Simulation summary

crystal & space group & case & method & remark & surface energy σ [J/m^2] \\
\hline
RuIr$_3$ (110) surface & P4/mmm, no. 123 & t$_{film}$ = 9.5 Å & r²SCAN & - & 3.21 \\
Ca$_4$IrPt (001) surface & C2/c, no. 15 & t$_{film}$ = 10.5 Å & MS-PBEl & doubtful: it includes the strain energy of another functional's geometry & 0.75 \\
La$_5$IrGa$_2$ (010) surface & Pbam, no. 55 & t$_{film}$ = 18.1 Å & r²SCAN & - & 0.83 \\
MgScCu$_2$ (10-10) surface & P6$_3$/mmc, no. 194 & t$_{film}$ = 3.8 Å & PBEsol & - & 1.72 \\
Ti$_4$AuC$_2$As (11-20) surface & P-6m2, no. 187 & t$_{film}$ = 6.2 Å & HSE06 & doubtful: it includes the strain energy of another functional's geometry & 2.13 \\
CdHg$_2$Zn$_2$Se$_5$ (11-20) surface & R3m, no. 160 & t$_{film}$ = 8.4 Å & PBEsol & - & 0.24 \\
CaTiO$_3$ (10-11) surface & R-3, no. 148 & t$_{film}$ = 4.4 Å & rigid-ion Morse (force field) & - & 1.29 \\
D019 Ni$_3$Al (0001) surface & - & t$_{film}$ = 8.1 Å & EAM (force field) & - & 1.96 \\
CaAuCuGe2 & I-4m2 & (100) surface, 10.6 Å film & PET-OMAD-S (machine-learned potential) & - & 0.91 \\
CrGe$_2$ (001) surface & Pnma, no. 62 & t$_{film}$ = 4.1 Å & HSE12 & doubtful: it includes the strain energy of another functional's geometry & 0.42 \\
NbPd$_4$ (100) surface & I4/m, no. 87 & t$_{film}$ = 12.5 Å & r²SCAN & - & 2.10 \\
ScAuZnAl & F-43m & (110) surface, 4.5 Å film & optB88-vdW & doubtful: it includes the strain energy of another functional's geometry & 1.20 \\